{"compound": "Cu2 Rh1 Sc1", "space_group": "P4/mmm", "system": "neutral rhodium vacancy defect, 32-atom supercell, elemental reference states", "method": "OFR2", "remark": "doubtful: it includes the strain energy of another functional's geometry", "defect formation enthalpy ΔHf [eV]": 2.29}
{"compound": "SrBeAsH", "space_group": "P4/nmm", "system": "neutral As-on-Be antisite, 32-atom cell, from the pure elements", "method": "DFT-r2SCAN", "defect formation enthalpy ΔHf [eV]": 3.51}
{"compound": "As3 Ga2 In2 P1", "space_group": "Pm", "system": "neutral antisite phosphorus on the indium sublattice (site 2 of 4), 32-atom supercell, elemental reference states", "method": "r2SCAN+rVV10", "remark": "doubtful", "defect formation enthalpy ΔHf [eV]": 2.39}
{"compound": "Ga1 I4 Y1", "space_group": "C2/m", "system": "neutral oxygen in an interstitial position, 36-atom supercell, elemental reference states", "method": "DFT-HSE06", "remark": "doubtful: it includes the strain energy of another functional's geometry", "defect formation enthalpy ΔHf [eV]": -1.47}
{"compound": "In2GaP2As", "space_group": "Pm", "system": "neutral Ga vacancy (next to 1 As and 3 P), 24-atom cell, from the pure elements", "method": "DFT (LDA)", "remark": "doubtful: it includes the strain energy of another functional's geometry", "defect formation enthalpy ΔHf [eV]": 3.93}
{"compound": "Cu11 Y1 Zn1", "space_group": "P-1", "system": "neutral copper vacancy defect (next to 8 Cu and 2 Zn), 26-atom supercell, elemental reference states", "method": "DFT (LDA)", "remark": "doubtful: it includes the strain energy of another functional's geometry", "defect formation enthalpy ΔHf [eV]": 1.25}
{"compound": "Hg1 Mg1 Se2", "space_group": "Pmn21", "system": "neutral selenium vacancy defect (next to 3 Hg and 1 Mg), 32-atom supercell, elemental reference states", "method": "DFT-r2SCAN", "defect formation enthalpy ΔHf [eV]": 1.96}
{"compound": "Bi3 Ga3 Sc10", "space_group": "P-62m", "system": "neutral oxygen in an interstitial position, 32-atom supercell, elemental reference states", "method": "r2SCAN+rVV10", "defect formation enthalpy ΔHf [eV]": -6.11}
{"compound": "Cu2 Mo1 Pt9", "space_group": "P4/mmm", "system": "neutral platinum vacancy defect (site 1 of 4), 48-atom supercell, elemental reference states", "method": "DFT-r2SCAN", "defect formation enthalpy ΔHf [eV]": 1.29}
{"compound": "Hf2TaS3Se3", "space_group": "P3m1", "system": "neutral S-on-Hf antisite (site 1 of 2), 36-atom cell, from the pure elements", "method": "rVV10", "defect formation enthalpy ΔHf [eV]": 5.18}
{"compound": "C6 Ca1", "space_group": "P63/mmc", "system": "neutral calcium self-interstitial, in the calcium-rich limit, using a cell of 42 atoms", "method": "DFT (LDA)", "remark": "doubtful: it includes the strain energy of another functional's geometry", "defect formation enthalpy ΔHf [eV]": 0.16}
{"compound": "Al3 As2 B2 P3", "space_group": "R3m", "system": "neutral aluminum vacancy defect (next to 4 P), 70-atom supercell, elemental reference states", "method": "DFT (LDA)", "remark": "doubtful: it includes the strain energy of another functional's geometry", "defect formation enthalpy ΔHf [eV]": 3.63}
{"compound": "Al3 As4 In3 Sb2", "space_group": "C222", "system": "neutral antimony vacancy defect, 24-atom supercell, elemental reference states", "method": "PET-OMAD-S (machine-learned potential)", "defect formation enthalpy ΔHf [eV]": 2.32}
{"compound": "Cu2 Ge1 Sb2 Si1 Zr2", "space_group": "P-4m2", "system": "neutral silicon vacancy defect, 32-atom supercell, elemental reference states", "method": "DFT-PBEsol", "defect formation enthalpy ΔHf [eV]": 1.68}
{"compound": "Mg1 Pd1 Pt1 Zr1", "space_group": "F-43m", "system": "neutral antisite platinum on the zirconium sublattice, 32-atom supercell, elemental reference states", "method": "DFT-r2SCAN", "defect formation enthalpy ΔHf [eV]": 1.38}
{"compound": "GaAl4P2As3", "space_group": "R3m", "system": "neutral As-on-Ga antisite, 70-atom cell, from the pure elements", "method": "DFT-r2SCAN", "defect formation enthalpy ΔHf [eV]": 2.52}
{"compound": "La3 Sb2 Sn1", "space_group": "Immm", "system": "neutral antisite tin on the antimony sublattice, 30-atom supercell, elemental reference states", "method": "DFT-HSE06", "remark": "doubtful: it includes the strain energy of another functional's geometry", "defect formation enthalpy ΔHf [eV]": 1.72}
{"compound": "V4AuC2S", "space_group": "P-6m2", "system": "neutral S-on-Au antisite, 32-atom cell, from the pure elements", "method": "DFT-HSE06", "remark": "doubtful: it includes the strain energy of another functional's geometry", "defect formation enthalpy ΔHf [eV]": -0.34}
{"compound": "Ba1 Pt1 Sn3", "space_group": "I4mm", "system": "neutral antisite platinum on the tin sublattice (9-fold site), 25-atom supercell, elemental reference states", "method": "TM", "remark": "doubtful: it includes the strain energy of another functional's geometry", "defect formation enthalpy ΔHf [eV]": 0.44}
{"compound": "Pt1 S2 Sn1 Te2", "space_group": "Pm", "system": "neutral sulfur self-interstitial, 24-atom supercell, elemental reference states", "method": "r2SCAN+rVV10+SOC", "remark": "doubtful: it includes the strain energy of another functional's geometry", "defect formation enthalpy ΔHf [eV]": 0.97}
{"compound": "Pd1 Sr4 Zn3", "space_group": "Pmm2", "system": "neutral strontium vacancy defect (next to 2 Pd and 4 Zn), 32-atom supercell, elemental reference states", "method": "DFT-r2SCAN", "defect formation enthalpy ΔHf [eV]": 1.82}
{"compound": "RuPt2Ni2Al5", "space_group": "P4mm", "system": "neutral Pt vacancy (next to 8 Al, 1 Ni, 4 Pt and 1 Ru), 40-atom cell, from the pure elements", "method": "PET-OMat-S (machine-learned potential)", "defect formation enthalpy ΔHf [eV]": 1.91}
{"compound": "Ba3 Cl2 Si1", "space_group": "Immm", "system": "neutral chlorine vacancy defect, 30-atom supercell, elemental reference states", "method": "DFT-PBEsol", "defect formation enthalpy ΔHf [eV]": 4.37}
{"compound": "Ge4Si3C3", "space_group": "Cm", "system": "neutral Si vacancy (next to 4 Ge), 30-atom cell, from the pure elements", "method": "DFT-r2SCAN", "remark": "doubtful: the cell's symmetry or starting geometry may have kept it from a lower structure", "defect formation enthalpy ΔHf [eV]": -0.80}
{"compound": "Ba1 K1 O6 Ta2", "space_group": "Fm-3m", "system": "neutral nitrogen in an interstitial position, 30-atom supercell, elemental reference states", "method": "DFT-PBEsol", "defect formation enthalpy ΔHf [eV]": 2.98}
{"compound": "Cl5 Cs3 Mn1", "space_group": "I4/mcm", "system": "neutral cesium vacancy defect (10-fold site), 36-atom supercell, elemental reference states", "method": "r2SCAN+rVV10", "remark": "doubtful: it includes the strain energy of another functional's geometry", "defect formation enthalpy ΔHf [eV]": 5.16}
{"compound": "Hf1 Sc1 Zr6", "space_group": "Amm2", "system": "neutral antisite hafnium on the scandium sublattice, 32-atom supercell, elemental reference states", "method": "DFT-PBEsol", "defect formation enthalpy ΔHf [eV]": 0.08}
{"compound": "Al3 Ga3 In2 N8", "space_group": "Cm", "system": "neutral antisite aluminum on the gallium sublattice (site 2 of 3), 32-atom supercell, elemental reference states", "method": "PET-OMat-S (machine-learned potential)", "defect formation enthalpy ΔHf [eV]": -1.84}
{"compound": "In4Ga2PAs5", "space_group": "Pm", "system": "neutral In-on-Ga antisite (site 1 of 2), 24-atom cell, from the pure elements", "method": "DFT-r2SCAN", "defect formation enthalpy ΔHf [eV]": 0.13}
{"compound": "As4 Ga5 N1", "space_group": "Imm2", "system": "neutral arsenic vacancy defect (site 1 of 2), 30-atom supercell, elemental reference states", "method": "SG4", "remark": "doubtful: it includes the strain energy of another functional's geometry", "defect formation enthalpy ΔHf [eV]": 2.41}
{"compound": "VCl2I", "space_group": "Amm2", "system": "neutral I-on-Cl antisite (site 2 of 3), 32-atom cell, from the pure elements", "method": "rVV10", "defect formation enthalpy ΔHf [eV]": 0.91}
{"compound": "Ga2 Na2 S1 Se3", "space_group": "C2", "system": "neutral gallium vacancy defect, 48-atom supercell, elemental reference states", "method": "SCAN+rVV10", "remark": "doubtful: it includes the strain energy of another functional's geometry", "defect formation enthalpy ΔHf [eV]": 3.88}